{"compound": "tetragonal Pd5 Ti3", "space_group": "P4/mmm", "method": "r2SCAN+rVV10+SOC", "density of states within about 0.4 eV of the Fermi energy [states/eV per atom]": 0.696}